BaSrMgWO6 (No. 216)
functional: DFT (PBE)
remark: doubtful: the cell and its end members may not have kept one structure
energy of mixing from Ba2MgWO6 and Sr2MgWO6 in the Fm-3m structure: 6.698 meV/atom